First-principles data

When Mo on Hf's site in monoclinic HfO2 (space group P21/c) (charge -2, spin 1, about C1 symmetry, nucleus: Hf with 7 O at 1.99 to 2.28 Å, 3.93 Å from the atom with the most spin) is calculated with DD-PBE0 on HSE06 geometries (remark: hardly checked against measurements for such a metal; this charge is never the stable one; the isotropic part lacks core polarization), the ¹⁷⁷Hf Fermi contact hyperfine interaction is 4.76 MHz and the axial hyperfine constant b of hafnium-177 with A∥ = a + 2b is 0.31 MHz.